Simulation summary

| Crystal | Symmetry | Case | Method | Remark | Result |
|---|---|---|---|---|---|
| tetragonal ordered Mg0.6Zn0.4Se | I-4m2, #119 | - | PBEsol | - | lowest optical phonon at the zone centre (negative if imaginary) 46.06 cm⁻¹; mean electronic relative permittivity 5.681; long-wavelength refractive index (mean over directions) 2.383 |
| cubic KBaV2O6 | Fm-3m, #225 | on the lattice of KBaTa2O6 | GAM | - | density of states within about 0.2 eV of the Fermi level 0.234 states/eV per atom; spin polarisation near the Fermi level 96.04 %; largest spin moment on one atom 0.804 μB |
| Al5P3As2 | Cm | - | LDA | - | energy of formation -0.58 eV per atom |
| orthorhombic Cu2Au | Cmcm, #63 | - | MACE-MPA-0 (machine-learned potential) | - | volume 14.2 Å³ per atom |
| tetragonal ordered Cd0.25Zn0.75Te | P-4m2, #115 | - | Stillinger-Weber (force field) | - | volume 29.7 Å³ per atom |
| ScCuMnGe2 | I-4m2 | - | HSE06 | doubtful | elastic constant C44 36.55 GPa; Poisson's ratio (Hill average) 0.304; longitudinal speed of sound in a polycrystal 4.971 km/s; transverse speed of sound in a polycrystal 2.636 km/s; elastic Debye temperature 342.5 K |
| tetragonal Sc3Pd2Zn | P4/mmm, #123 | - | HISS | - | lowest optical phonon at the zone centre (negative if imaginary) 88.11 cm⁻¹ |
| Pt3TeSSe4 | Cm | - | LDA | - | density of states within about 0.4 eV of the Fermi level 0.291 states/eV per atom |
| orthorhombic Sr3PdAs4 | Immm, #71 | +1.2% biaxial strain in the (001) plane | MACE-MPA-0 (machine-learned potential) | - | energy relative to the unstrained cell 1.707 meV/atom; mean in-plane stress, positive in tension 0.819 GPa |
| orthorhombic Nb4C3N | Cmmm, #65 | - | PBEsol | - | resistivity at 300 K 24.7 μΩ cm |
| trigonal ordered MgS0.5Te0.5 | P3m1, #156 | - | r²SCAN | - | calculated smallest direct gap 2.124 eV |
| orthorhombic Mg3TaN3 | Cmcm, #63 | +2% biaxial strain in the (100) plane | MACE-MPA-0 (machine-learned potential) | - | energy relative to the unstrained cell 3.214 meV/atom; mean in-plane stress, positive in tension 1.898 GPa |
| tetragonal CuAl2AsS2 | I-4m2, #119 | - | HSE06 | - | density 3.544 g/cm³; mean distance to the nearest neighbour 2.330 Å; lattice constant a 3.840 Å; lattice constant c 16.30 Å; mean distance from the S site to its 4 nearest neighbours 2.323 Å |
| orthorhombic Pt3Mg | Cmmm, #65 | - | HSE06 | - | density of states within about 0.2 eV of the Fermi level 0.569 states/eV per atom; mean Fermi velocity 5.994 10⁵ m/s; shear modulus (Hill average) 79.05 GPa; Young's modulus (Hill average) 210.4 GPa; Poisson's ratio (Hill average) 0.331; longitudinal speed of sound in a polycrystal 4.326 km/s |
| rhombohedral ordered Cd0.2Zn0.8Se0.8Te0.2 | R3m, #160 | +1.6% biaxial strain in the (11-20) plane, other dimensions held | SevenNet-l3i5 (machine-learned potential) | without LO-TO splitting | top optical phonon 199 cm⁻¹ |
| triclinic ordered ZrS0.5Te1.25Se0.25 | P1, #1 | - | rVV10 | doubtful: it relaxed to a cell whose proportions differ from the given one's by over 8% | volume 29.2 Å³ per atom |
| trigonal SrMgAu2Sn2 | P-3m1, #164 | - | r2SCAN+SOC | - | density of states within about 0.2 eV of the Fermi level 0.321 states/eV per atom |
| RbCaH2F | P4/mmm | - | PET-MAD-S 1.6 (machine-learned potential) | - | energy of formation -1.57 eV per atom |
| Heusler HfPd2Sn | Fm-3m | -1.6% biaxial strain in the (001) plane | PBEsol | - | lowest optical phonon at the zone centre (negative if imaginary) 92.63 cm⁻¹ |
| orthorhombic ordered SrSe0.25Te0.75 | Cmmm, #65 | - | LDA | - | lowest optical phonon at the zone centre (negative if imaginary) 51.39 cm⁻¹; mean electronic relative permittivity 6.286; long-wavelength refractive index (mean over directions) 2.507 |
| HfRePtSe6 | P3m1 | on the lattice of HfZrPtSe6 | HSEsol | doubtful: a missing or small moment may come from starting with too little spin, or none | net moment 0.00 μB per atom |
| rhombohedral BiInSb2Se6 | R3m, #160 | - | HSE06+D3(BJ) | - | calculated smallest direct gap 0.671 eV |
| rhombohedral ZnAlAsS | R3m, #160 | -1.2% biaxial strain in the (0001) plane | r²SCAN | - | volume 20.9 Å³ per atom |
| hexagonal TiVS2Te2 | P-6m2, #187 | - | rVV10 | - | volume 22.7 Å³ per atom |
| tetragonal TiNi2P2 | I4/mmm, #139 | - | r²SCAN | - | resistivity times mean free path, ρλ (along c) 20.55 10⁻¹⁶ Ω m² |
| cubic LiHfPdIn | F-43m, #216 | - | r²SCAN | - | calculated band gap 0.69 eV |
| rhombohedral KMg2Cd2Sb3 | R-3m, #166 | - | HSE06 | - | volume 30.9 Å³ per atom |
| rhombohedral LaOH | R-3m, #166 | - | RS-DDH | - | calculated band gap 4.76 eV |
| orthorhombic HfV2O4 | Imma, #74 | - | r²SCAN | without LO-TO splitting | top optical phonon 690 cm⁻¹ |
| CdHgMn2Te4 | P3m1 | on the lattice of CdHgZn2Te4 | PBEsol | - | lowest optical phonon at the zone centre (negative if imaginary) 17.04 cm⁻¹ |
| monoclinic In2GaP2As | Cm, #8 | - | PET-OMat-S (machine-learned potential) | without LO-TO splitting | top optical phonon 334 cm⁻¹ |
| Ta3Ir | Pm-3n | - | BEEF-vdW | - | bulk modulus 242 GPa |